Calculated properties

When WRe$_3$ in P4/mmm, No. 123 is calculated with PET-OMat-S (machine-learned potential), the bulk modulus K is 330 GPa.
We ran HSE06@PBE on β-InGaO$_3$ and found that its theoretical minimum direct energy gap is 3.410 eV. Experimentally, it has a band gap of 3.3 eV (β-Ga2O3 type, approximate).
When Ag$_2$In$_2$TeSe$_3$ in Fmm2, No. 42 is calculated with GGA-PBE, the atomic volume is 30.4 Å3/atom.
We ran r²SCAN on SrPbZr$_2$O$_6$ in P4/mmm, No. 123 (keeping the SrCaZr$_2$O$_6$ lattice) and found that its ⟨d$_{NN}$⟩ is 2.233 Å and its average distance from the Pb site to its 12 nearest neighbors is 2.945 Å.
We ran GGA-PBEsol on anti-NiAs-type niobium mononitride (remark: without LO-TO splitting) and found that its highest phonon wavenumber at q = 0 (without LO–TO splitting) is 567 1/cm.
When manganese thiophosphate in C2/m, No. 12 is calculated with r²SCAN, the theoretical minimum direct energy gap is 1.780 eV. Experiment gives it a band gap of 3.0 eV (monoclinic).
We ran GGA-PBE on TaWCN in R3m, No. 160 and found that its atomic volume is 10.8 Å3/atom.
When ferrous selenide in P4/nmm, No. 129 ((001) biaxial strain, ε = -0.5%) is calculated with LDA (remark: doubtful), the density of states N(E) averaged over approximately E$_F$ ± 0.2 eV is 0.765 states/eV per atom and the mean magnitude of the group velocity on the Fermi surface is 2.500 10⁵ m/s.
We ran GGA-PBEsol on LaScIn$_6$ in P4/mmm, No. 123 ((001) biaxial strain, ε = +1.2%) and found that its lattice constant a is 4.655 Å, its cell length c is 9.033 Å, its density is 7.405 g cm⁻³, its ⟨d$_{NN}$⟩ is 3.191 Å, its distance from indium to the closest atom in its first coordination shell is 3.157 Å and its longest In–X distance (X = first-shell neighbor) is 3.331 Å.
When OsCoNiSi6 in P3m1 is calculated with MACE-MPA-0 (machine-learned potential), the wavenumber of the lowest-lying optical phonon at the Brillouin zone centre (negative if imaginary) is 65.96 1/cm.
We ran GGA-PBE on La$_2$CdGe in Amm2, No. 38 and found that its enthalpy of formation is -0.54 eV per atom.
When InGa$_3$Al$_2$N$_6$ in Cm, No. 8 ((001) biaxial strain, ε = -1.5%) is calculated with GGA-PBE, the lattice constant a is 16.64 Å, the cell parameter along the b axis is 3.187 Å, the cell length c is 5.321 Å, the density is 5.436 g cm⁻³, the ⟨d$_{NN}$⟩ is 1.928 Å and the distance from indium to the closest atom in its first coordination shell is 2.097 Å.
We ran r²SCAN on CsMn$_2$P$_2$ in I4/mmm, No. 139 (spin-restricted) and found that its density of states N(E) averaged over approximately E$_F$ ± 0.4 eV is 1.304 states/eV per atom.
We ran HSE on Al$_4$Se$_3$S in P3m1, No. 156 (-1% uniaxial strain parallel to [11$\bar{2}$0]) and found that its theoretical minimum direct energy gap is 3.063 eV.
When BaZn2PAs in P4mm is calculated with GGA-PBEsol, the atomic volume is 25.2 Å3/atom.
We ran GGA-PBEsol on LiNbO3-type lithium metatantalate and found that its C33 is 275.6 GPa and its C44 is 97.40 GPa. Measurements on it find a C33 of 278.1 GPa (single crystal, 298 K, constant electric field) and a C44 of 96 GPa (single crystal, 298 K, constant field).